When CsRbGeBr2Cl2 [I4mm] is calculated with PBEsol (remark: doubtful: the cell and its end members may not have kept one structure), the E_mix (ref. CsRbGeBr4 and CsRbGeCl4, both I4mm) is 17.67 meV/atom.